## low-density a-InGaZnO$_4$ (ρ = 4.75 g/cm³), O atom (bonded to 2 In and 1 Ga; 3.07 Å from the defect) at an O vacancy (charge +2; the missing O was bonded to 3 In and 1 Ga; nearest metals In at 2.4 Å, In at 2.6 Å, Ga at 2.7 Å, In at 3.0 Å and Zn at 3.6 Å)
r2SCAN results
remark: not checked against measurements; a learned potential made the glass; the structure isn't a minimum in HSE06; includes a lasting rearrangement of the glass; without the cell's charged background, about 0.2 eV higher per unit of positive charge; with the core hole its sign may differ
O 1s BE shift (initial state only) vs. mean O BE of the defect-free film: 0.17 eV
initial-state oxygen 1s core-electron binding energy minus that of the same atom without the defect: 0.01 eV

## amorphous Ga-Zn oxide (Ga:Zn = 1:5), O atom (bonded to 1 Ga and 2 Zn; 2.87 Å from the defect) at an O vacancy (charge 0; the missing O was bonded to 1 Ga and 2 Zn; nearest metals Ga at 1.6 Å, Zn at 1.7 Å, Zn at 2.4 Å, Zn at 2.8 Å and Zn at 2.8 Å)
r2SCAN results
remark: not checked against measurements; a learned potential made the glass; with the core hole its sign may differ
O 1s BE shift (initial state only) vs. mean O BE of the defect-free film: -0.57 eV
initial-state oxygen 1s core-electron binding energy minus that of the same atom without the defect: -0.20 eV

## amorphous In-Ga-Zn oxide (In:Ga:Zn = 2:1:1), O atom (bonded to 1 In, 1 Ga and 2 Zn; 3.34 Å from the defect) at interstitial H (charge +1; as a hydroxyl; nearest metals In at 2.6 Å, In at 2.8 Å, Ga at 2.8 Å, In at 2.9 Å and Ga at 3.1 Å)
r2SCAN results
remark: not checked against measurements; a learned potential made the glass; without the cell's charged background, about 0.2 eV higher per unit of positive charge; with the core hole its sign may differ
O 1s BE shift (initial state only) vs. mean O BE of the defect-free film: 0.54 eV
initial-state oxygen 1s core-electron binding energy minus that of the same atom without the defect: 0.07 eV

## amorphous In-Ga-O with In:Ga = 1:1, O atom (bonded to 3 In; 3.91 Å from the defect) at interstitial H (charge +1; as a hydroxyl; nearest metals Ga at 2.3 Å, Ga at 2.3 Å, Ga at 2.5 Å, Ga at 2.9 Å and In at 3.2 Å)
r2SCAN results
remark: not checked against measurements; a learned potential made the glass; without the cell's charged background, about 0.2 eV higher per unit of positive charge; with the core hole its sign may differ
O 1s BE shift (initial state only) vs. mean O BE of the defect-free film: -0.37 eV
initial-state oxygen 1s core-electron binding energy minus that of the same atom without the defect: 0.25 eV